Computed values

a-SiOCN (11 at.% H, Si40O40N18C10H14 supercell), reaction Si-N + HCl → Si-Cl + H-N of one molecule with one Si-N bond, at one 1.72 Å bond picked for a low transition state, with the attacked Si bonded to 1 O and 3 N, and the leaving N to 1 H and 2 Si at angles of 116° and 116° to the bond, with the molecule beside it, before it reacts by r²SCAN+rVV10 (remark: the glass is a bond-switching model) => Bader atomic charge Q of the attacked silicon centre 3.14 e, Bader charge of the leaving nitrogen -1.98 e, QTAIM charge of the molecule's Cl atom -0.40 e, net Bader charge on the transferring H 0.38 e
a-Si2N2O, reaction Si-O + HBr → Si-Br + H-O of one molecule with one Si-O bond, transition state of attack on Si bonded to 1 O and 3 N at one representative 1.64 Å bond, displacing O bonded to 2 Si at 126° to that bond by r²SCAN+rVV10 (remark: a learned potential made the glass; the highest of 2 saddles) => Bader atomic charge Q of the attacked silicon centre 2.87 e, Bader charge of the leaving oxygen -1.46 e, QTAIM charge of the molecule's Br atom -0.61 e, net Bader charge on the transferring H 0.64 e